Crystal  Space group  Case  Theory  Calculated bandgap energy [eV]
MgZnGe<sub>2</sub>O<sub>6</sub>  R3, #146  +2.4% [11-20] uniaxial strain  DFT-PBEsol  2.80